Simulation summary

Crystal; Space group; Case; Functional; Remark; Result
Ag3NO3Se; R3c; Mn_Ag, substitution level 1/12; DFT-r2SCAN; -; "unit-cell edge length a 8.529 Å; unit-cell parameter c 11.33 Å; ⟨d⟩ from the doped site to its 2 NNs 2.051 Å; per-atom volume change ΔV/V0 -1.280 %"
Ga2AlP3; P3m1; neutral Ga-on-P antisite (site 1 of 6), 36-atom cell, from the pure elements; DFT-r2SCAN; doubtful: it includes the strain energy of another functional's geometry; ΔEf 2.88 eV
VMoN2; Pmm2; -; DFT (LDA); doubtful: it includes the strain energy of another functional's geometry; enthalpy of mixing ΔH_mix from the P-6m2 end members MoN and VN -19.08 meV/atom
Al2As5BGa2; R3m; Ge_Al (site 2 of 2), substitution level 1/8; DFT-HSE06; doubtful: it includes the strain energy of another functional's geometry; substitution energy E_sub 2.07 eV
hexagonal La2O3; P-3m1; -; DFT-r2SCAN; doubtful; harmonic mean of the directional hole effective masses 1.968 mₑ
AuCo2V2; P4/mbm; -; DFT-PBEsol; -; "second-order elastic constant C33 374.2 GPa; second-order elastic constant C44 86.14 GPa; Voigt-Reuss-Hill Poisson ratio ν_VRH 0.329; polycrystalline longitudinal sound velocity 5.599 km/s; speed of sound (shear waves, polycrystal) 2.826 km/s; Debye characteristic temperature from elastic data 407.4 K"
Co2IrNi3W2; Pm; -; DFT-PBEsol; -; E_form -0.14 eV/atom
In3S4; I41/amd; -; DFT (LDA); -; DOS near EF (about ±0.4 eV) 0.324 states/eV per atom